Simulation summary

Within LAK on r2SCAN geometries, an O atom (bonded to 1 In and 2 Ga at 1.92 to 2.13 Å) in non-crystalline In-Ga oxide of metal composition In:Ga = 3:1 (non-defective cell, melt-quench realization 7) (remark: such values missed their lab check; a learned potential made the glass) is found to have a C_Q(¹⁷O) of 2.47 MHz. aqueous Ge(OH)2F-GeH3 (before any attack on the bond shown by the dash) was studied in ωB97M-V/SMD//B3LYP-D4, where its Ge(central)–Ge(leaving) Wiberg index equals 0.90, its central Ge atomic charge (IAO) equals 1.41 e, its leaving-germanium IAO charge equals 0.30 e, its ε_HOMO equals -10.371 eV and its orbital energy of the possibly diffuse LUMO equals 0.717 eV. CH on the Si-precovered (14.5 atoms nm⁻²), Si-terminated tetragonal WSi2(112) surface (supercell area of 1.24 nm²) was studied in rev-vdW-DF2 (remark: this method missed its lab check on clean surfaces; the surface itself rearranges; the search may have missed a lower arrangement of the layer), where its weakening of adsorption relative to the clean surface (positive if weaker) equals -0.31 eV. Magnesium in an interstitial position in vanadium(III) nitride (VN) (P-6m2) was studied in DFT-r2SCAN (remark: a structure wasn't relaxed in its final electronic state), where its magnetic moment on the Mg atom equals 0 μB, its V_rel equals 15.7 Å^3, its closest Mg-N contact equals 1.78 Å and its closest Mg-V contact equals 2.21 Å. An yttrium-for-silicon substitution in titanium disilicide (TiSi2) (Fddd) was studied in DFT-r2SCAN, where its Bader charge on Y equals 1.20 e, its magnetic moment on the Y atom equals 0 μB, its V_rel equals 16.9 Å^3, its closest Y-Ti contact equals 2.72 Å and its closest Y-Si contact equals 2.76 Å. HCO adsorbed on Ru(0001) precovered with 5.9 C2H5 per nm² (1.02 nm² cell) was studied in rev-vdW-DF2 (remark: the layer rearranges into a higher form than its reference, and a lower one may exist; an adsorbed state may be short-lived), where its smallest bond length between C of the adsorbate and Ru of the surface equals 2.05 Å, its smallest bond length between O of the adsorbate and Ru of the surface equals 2.10 Å, its intramolecular C–H bond length of the adsorbed species equals 1.11 Å and its intramolecular C–O bond length of the adsorbed species equals 1.31 Å. Within HSE06 on r2SCAN geometries, an In atom (bonded to 5 O; to 6 O without the defect; 2.69 Å from the defect) at an O vacancy holding two H (charge +2; as one H on metal and a hydroxyl; the missing O was bonded to 2 In and 1 Ga; nearest metals Ga at 1.8 Å, In at 2.3 Å, In at 2.4 Å, Zn at 3.4 Å and Zn at 3.7 Å) in non-crystalline In–Ga–Zn oxide with [In]:[Ga]:[Zn] = 5:1:6 (remark: such values missed their lab check, which had only other elements; a learned potential made the glass) is found to have a QCC C_Q for In-115 of 130 MHz. A surface Ge atom (bonded to H and 3 Si; 0.4 Å below the adsorbate-free surface's top heavy atom) beside reacted HBr (split into Br (on Si) and H (on Ge)) on adsorbate-free (100) surface of Si0.5Ge0.5 with p(2×2)-ordered tilted dimers (adsorbed at an areal density of 0.82/nm²) was studied in r2SCAN ΔSCF on r2SCAN+rVV10 geometries (remark: its lab check passed, but had no case like this; one random arrangement of the alloy; a 3p hole stands in for the 3d one; other products may be lower), where its Ge 3d5/2 BE (vs. E_vac of the adsorbate-free surface, one-point calibration to experiment) equals 34.18 eV, its Ge 3d5/2 relative binding energy (substrate line set to zero) equals 0.26 eV, its initial-state contribution to the Ge 3d5/2 core-level shift relative to the substrate peak equals 0.06 eV and its final-state component of the Ge 3d5/2 CLS (referenced to the substrate line) equals 0.20 eV. Re on Mo's site in 3R-MoS2 (R3m) was studied in DD-RSH-CAM (remark: spin-orbit coupling matters here, and is left out; less sure for a partly filled d or f shell; a less sure level), where its (1+/0) donor level below the conduction band equals 0.36 eV. Within r2SCAN-D4/SMD//B3LYP-D4 with 12 explicit outer waters, the aqueous-phase deprotonation step [Ag(C2H4NO2)(H2O)2] → [Ag(C2H4NO2)(OH)]⁻ + H2O + H⁺ (ligand, in any protonation state: glycinate) (remark: the same calculation in ωB97M-V/SMD missed its lab check; the method's mean absolute error on like measurements is 2.6 log units) is found to have an acidity constant pK_a at 25 °C of 7.4. C on O's site next to a vacancy of O in β-Ga2O3 (C2/m) (on the O site with 3 Ga neighbours at a mean 1.91 Å and the O site with 4 Ga neighbours at a mean 2.01 Å, net spin 1 μB at charge +1 and 0 μB at charge 0, in a metastable form at charge +1) was studied in DD-r2SCAN (remark: one charge is never the lowest (negative U); the host also self-traps holes; such values missed their lab check), where its spectral width of the emission at T = 0 K (h⁺ capture, initial q = 0) equals 0.53 eV. A Zn atom (bonded to 4 O; 1.80 Å from the defect) at an O vacancy (charge +2; the missing O was bonded to 1 Ga and 3 Zn; nearest metals Zn at 1.8 Å, Zn at 2.1 Å, Zn at 2.3 Å, Ga at 2.5 Å and Zn at 3.2 Å) in non-crystalline Ga-Zn oxide of metal composition Ga:Zn = 1:5 was studied in DFT-r2SCAN (remark: such values missed their lab check; a learned potential made the glass), where its C_Q (e²qQ/h) of ⁶⁷Zn equals 18.9 MHz and its quadrupole asymmetry parameter η equals 0.33.